DFT results

AlSbSi2As8Te6 (space group R3) | r2SCAN+rVV10 | D_calc 4.83 g cm⁻³ | energy above the lowest-energy combination of other phases 22 meV/atom | E_coh per atom 3.20 eV/atom
PtTe2 (platinum ditelluride) (space group R-3m, #166) | r2SCAN+rVV10 | D_calc 9.19 g cm⁻³ | energy above the lowest-energy combination of other phases 26 meV/atom | E_coh per atom 4.11 eV/atom | density of states at the Fermi energy 0.24 per eV per atom [experimental value: PtTe2 (moncheite, P-3m1): density = 10.16 g/cm³]
Na2Sn2W3O12 (space group I213) | r2SCAN meta-GGA | D_calc 4.95 g cm⁻³ | energy above the lowest-energy combination of other phases 70 meV/atom | E_coh per atom 5.60 eV/atom
Sr8Ti7O20(O2)2 (space group Aea2) | r2SCAN+U | D_calc 4.98 g cm⁻³ | energy above the lowest-energy combination of other phases 18 meV/atom
Al5BeZn5Mg4Li4NaTe20 (space group P1, #1) | r2SCAN meta-GGA | D_calc 4.33 g cm⁻³ | energy above the lowest-energy combination of other phases 25 meV/atom | E_coh per atom 3.00 eV/atom
lanthanum silver titanium oxide LaAgTi2O6 (space group R32, #155) | r2SCAN meta-GGA | D_calc 6.25 g cm⁻³ | energy above the lowest-energy combination of other phases 46 meV/atom | E_coh per atom 6.30 eV/atom
LuFe2SiC (space group Cmcm) | r2SCAN meta-GGA | D_calc 8.35 g cm⁻³ | energy above the lowest-energy combination of other phases -21 meV/atom | E_coh per atom 5.64 eV/atom | density of states at the Fermi energy 0.33 per eV per atom
barium tin sulfide BaSnS2 (space group C2/c, #15) | DFT (PBEsol) | D_calc 4.66 g cm⁻³ | energy above the lowest-energy combination of other phases 34 meV/atom [experimental value: BaSnS2 (orthorhombic): density = 4.612 g/cm³ (calculated from X-ray cell)]
BiNbO4 (space group C2/c) | r2SCAN meta-GGA | D_calc 7.69 g cm⁻³ | energy above the lowest-energy combination of other phases 18 meV/atom | E_coh per atom 5.63 eV/atom [experimental value: BiNbO4 (phase not stated): density = 7.297 g/cm³ (from XRD lattice parameters)]
lithium tin iodide Li2SnI4 (space group R-3m, #166) | r2SCAN+rVV10 | D_calc 4.23 g cm⁻³ | energy above the lowest-energy combination of other phases 18 meV/atom | E_coh per atom 2.78 eV/atom
yttrium nickel hafnium oxide Y2NiHfO6 (space group P21/c, #14) | r2SCAN+U | D_calc 7.06 g cm⁻³ | energy above the lowest-energy combination of other phases 49 meV/atom
BiGe5Se6 (space group P21/m, #11) | rev-vdW-DF2 | D_calc 6.01 g cm⁻³ | energy above the lowest-energy combination of other phases 56 meV/atom | density of states at the Fermi energy 0.25 per eV per atom